First-principles data

N dangling bond (backed by two Si) with added F near the interface of Si₃N₄ on the polar faces of GaN, interface 2, GaN (0001̄) (N face)/amorphous Si₃N₄, d = 1.8 Å into the Si₃N₄; HISS (remark: one site in one model; a metastable level in HSE06; a lower structure may be missing; the passivant doesn't stay bonded at the defect; the defect moves or rebonds away from this site; the carrier is trapped on other atoms nearby; the same calculation in HSE06 missed its lab check); energy of the +1/-1 transition level relative to the valence-band edge of GaN 1.08 eV
(V_O + S) near the interface of GaN(0001) with overlying Al₂O₃, interface 1, GaN (0001) (Ga face)/amorphous Al₂O₃, d = 0.8 Å into the Al₂O₃; HISS (remark: one site in one model; a metastable level in HSE06; the same calculation in HSE06 missed its lab check); energy of the +1/0 transition level relative to the valence-band edge of GaN 0.44 eV